Simulation summary

the cleavage of the Si–Ge bond by aqueous HF$_2$⁻ in the SiH$_2$(OH)-GeH$_3$ cluster model of SiGe (with 3 extra explicit water molecules and 1 M etchant, via an associative route) was studied in ωB97M-V/SMD//B3LYP-D4 (remark: this method missed its lab check; ωB97M-V's barriers for Ge and SiGe are far above those from measured etch rates), where its largest free energy barrier at 25 °C measured from the reactants or any preceding minimum equals 50.2 kJ/mol, its per-bond log10 TST rate (rate in s⁻¹) for 1 M etchant at T = 25 °C equals 4.0 and its log_10 of the second-order transition-state theory rate constant per bond in M⁻¹ s⁻¹ (25 °C, dilute limit) equals 4.0.

Within r2SCAN-D4/SMD//B3LYP-D4, the oxidation of the Si-Si bond in the silicon cluster model Si(SiH$_3$)$_2$(OH)-SiH$_3$ by Cl$_2$ in aqueous solution (one-step oxidation, [etchant] = 1 M, 3 extra explicit H2O) (remark: this method missed its lab check) is found to have a largest free energy barrier at 25 °C measured from the reactants or any preceding minimum of 39.2 kJ/mol and a per-bond log10 TST rate (rate in s⁻¹) for 1 M etchant at T = 25 °C of 5.9.

Within DLPNO-CCSD(T)/CBS//B3LYP-D4 plus ωB97M-V/SMD solvation, the B-O bond-breaking reaction in wet etching of borosilicate glass (modeled as a B(OH)$_2$-OSi(OH)$_3$ cluster) by aqueous HF (3 added explicit waters, c(etchant) = 1 mol/L, associative path instead of the lowest path located) (remark: this method missed its lab check) is found to have a largest free energy barrier at 25 °C measured from the reactants or any preceding minimum of 60.1 kJ/mol.

the aqueous cleavage of the Ge-H bond of GeH(GeH3)2-H (a cluster model of germanium) by OH⁻ (2 further explicit waters, etchant at 1 mol/L, an alternative to the lowest path found, direct path with no adduct) was studied in ωB97M-V/C-PCM//B3LYP-D4 (remark: this method missed its lab check; ωB97M-V's barriers for Ge and SiGe are far above those from measured etch rates), where its largest free energy barrier at 25 °C measured from the reactants or any preceding minimum equals 114.8 kJ/mol.

the aqueous cleavage of the Hf-O bond of Hf(OH)3-OSi(OH)3 (a cluster model of a silicate of Hf) by H3PO4 (3 further explicit waters, etchant at 1 mol/L, an alternative to the lowest path found, a path on which the metal first binds the new group) was studied in ωB97M-V/SMD//B3LYP-D4 (remark: this method missed its lab check; the metal has fewer neighbors than in many solids, so may react far more easily than its film; the metal may hold too few waters; ωB97M-V's barriers on metals are below measured ones; forms with a further bridge, which can be much lower, were left out), where its largest free energy barrier at 25 °C measured from the reactants or any preceding minimum equals 59.0 kJ/mol.

Within PBE0-D3(BJ)/SMD//B3LYP-D4, the reaction of the silicon oxynitride model cluster Si(NHSiH$_3$)(OSiH$_3$)(OH)-OSiH$_3$ with HF and H$_3$O⁺ in water to break the Si–O bond (3 additional explicit water molecules, 1 M preassociated etchant, associative pathway) (remark: this method missed its lab check) is found to have a largest free energy barrier at 25 °C measured from the reactants or any preceding minimum of 43.5 kJ/mol and a common logarithm of the transition-state theory (TST) rate per bond per second with 1 molar pre-associated etchant at 25 °C of 5.2.

water-induced Al–Sb bond scission in aqueous Al(OH)$_2$(H$_2$O)-SbH$_2$ (a molecular model of AlSb) (hydrolytic cleavage in neat water with 3 additional explicit waters) was studied in LC-ωPBE-D3(BJ)/SMD//B3LYP-D4 (remark: this method missed its lab check; the metal has fewer neighbors than in many solids, so may react far more easily than its film; the metal may hold too few waters; ωB97M-V's barriers on metals are below measured ones), where its largest free energy barrier at 25 °C measured from the reactants or any preceding minimum equals 29.7 kJ/mol and its base-10 logarithm of the per-bond Eyring rate (s⁻¹) in neat water at 25 °C equals 7.6.

Within LC-ωPBE-D3(BJ)/SMD//B3LYP-D4, Ti-O bond breaking by H$_3$PO$_4$(aq) in TiO$_2$ modeled as a Ti(OH)$_2$F-OTi(OH)$_3$ cluster (3 added explicit waters, c(etchant) = 1 mol/L, via initial addition of the new group to the metal) (remark: this method missed its lab check; rough, as its top isn't a saddle; the metal has fewer neighbors than in many solids, so may react far more easily than its film; the metal may hold too few waters; ωB97M-V's barriers on metals are below measured ones; forms with a further bridge, which can be much lower, were left out) is found to have an overall free-energy barrier ΔG‡ (25 °C, largest climb from the reactants or any earlier minimum, even an off-pathway one) of 50.4 kJ/mol and a per-bond log10 TST rate (rate in s⁻¹) for 1 M etchant at T = 25 °C of 4.0.